Calculated properties

1. hydroxylated monoclinic HfO2(-111), with 2.3 terminal OH, 2.3 bridging OH and 2.3 H2O per nm², surface Hf atom (bonded to 6 O, and to F of the adsorbate; 2.0 Å below the adsorbate-free surface's top heavy atom; one of 2 alike) beside intact adsorbed MoF6, coverage 0.76 per nm²: PBEsol ΔSCF on r2SCAN+rVV10 geometries (remark: its lab check passed, but had no case like this; its calibration, in a metal, may not carry over; a bond of the surface opens; less sure for a transition metal in a compound) binding energy E_b of the hafnium 4f7/2 level with respect to the vacuum level of the surface without adsorbates (calibrated to one measured line) 20.76 eV